When N-terminated diamond(111) contacted by PtGa2 is calculated with r2SCAN, the interface energy is 3.79 J/m².
We ran r2SCAN on 3C-SiC(110) contacted by CoSi and found that its interface energy is 2.80 J/m².